We ran r²SCAN ΔSCF on r²SCAN+rVV10 geometries on a surface Ir atom (bonded to 9 Ir, and to Br of the adsorbate; level with the adsorbate-free surface's top heavy atom; one of 3 alike) beside adsorbed atomic Br on bare Ir(111) (coverage 0.98 per nm²) and found that its BE(Ir 4f7/2) relative to the Fermi edge with single-line experimental calibration is 60.45 eV, its Ir 4f7/2 CLS relative to the substrate component is -0.36 eV, its initial-state term of ΔE_B(Ir 4f7/2) relative to the substrate line is -0.44 eV and its final-state contribution to the Ir 4f7/2 core-level shift relative to the substrate peak is 0.08 eV.